- BiCuSeO [P4/nmm], at 6 GPa: LDA+SOC volume 15.6 Å³ per atom
- scheelite LuNbO4 [I41/a]: HSE06 highest zone-centre vibration of the computed cell 819.8 cm⁻¹
- Zn5S4Te [I-4]: PET-OMat-S+D3(BJ) (machine-learned potential) elastic constant C44 42.53 GPa, Poisson's ratio (Hill average) 0.306, longitudinal speed of sound in a polycrystal 4.867 km/s, transverse speed of sound in a polycrystal 2.572 km/s, elastic Debye temperature 310.4 K
- ordered Sr1.5Ca0.5Ga [P4/mmm, tetragonal]: PBEsol (remark: without LO-TO splitting) highest zone-center phonon frequency 132 cm⁻¹
- STeW [F-43m, cubic], on the lattice of SnSTe: r2SCAN density of states within about 0.4 eV of the Fermi level 0.828 states/eV per atom
- BaCaZn [I4mm, tetragonal]: PET-OMAD-S (machine-learned potential) lowest optical phonon at the zone centre (negative if imaginary) 71.85 cm⁻¹
- In2P2Sr [R-3m, rhombohedral]: PBEsol formation energy -0.62 eV per atom
- CaMgC2N4 [P2/m]: PET-OMAD-S (machine-learned potential) volume 12.4 Å³ per atom
- heazlewoodite-type Ni3Se2: PBEsol formation energy -0.30 eV per atom [lab value: formation enthalpy = -179.5 kJ/mol (298.15 K, direct reaction calorimetry)]
- BaGe6Ir2La [Amm2, orthorhombic]: r2SCAN volume 20.6 Å³ per atom
- LuOsSi3 [I4mm, tetragonal]: optPBE-vdW lowest optical phonon at the zone centre (negative if imaginary) 84.55 cm⁻¹
- AlAuBaGa2 [I-4m2, tetragonal]: PET-MAD-S 1.6 (machine-learned potential) formation energy -0.55 eV per atom
- Sn6O [P-31m]: PBEsol volume 23.5 Å³ per atom
- Ta3TiV2N6 [P-6]: SCAN+rVV10 volume 10.4 Å³ per atom
- Ca2H5Ir [I4mm, tetragonal], on the lattice of Sr2IrH5: HSE06 calculated smallest direct gap 1.581 eV
- Mo3NbS4Se2Te2 [P3m1, trigonal]: rVV10 density 5.979 g/cm³, mean distance to the nearest neighbour 2.573 Å, lattice constant a 3.374 Å, lattice constant c 25.98 Å, mean distance from the Nb site to its 6 nearest neighbours 2.505 Å
- Ag3AlGa2S6 [P31m]: PET-OMat-S (machine-learned potential) highest zone-centre vibration of the computed cell 371.9 cm⁻¹, energy of mixing from AgAlS2 and AgGaS2 in the P3m1 structure 0.657 meV/atom
- Mg2PSb3Si2 [C2, monoclinic]: SevenNet-l3i5 (machine-learned potential) volume 28.1 Å³ per atom
- H3LiNaRb [Imm2, orthorhombic]: r²SCAN+D3(BJ) (remark: doubtful: the cell and its end members may not have kept one structure) energy of mixing from RbNa2H3 and RbLi2H3 in the Immm structure 16.76 meV/atom
- AgCu2PS4 [Pmn2_1, orthorhombic], +1.6% biaxial strain in the (001) plane, other dimensions held: r2SCAN static dielectric constant 10.0
- CaIO6Tl [P312, trigonal]: LDA calculated band gap 1.60 eV
- AgTl2TaO4 [Cm]: N12 volume 19.1 Å³ per atom
- CaNi3 [R-3m, rhombohedral]: LDA density of states within about 0.2 eV of the Fermi level 0.958 states/eV per atom, mean Fermi velocity 2.793 10⁵ m/s
- Au4EuLaPd6 [Immm, orthorhombic]: PBEsol calculated band gap 0.00 eV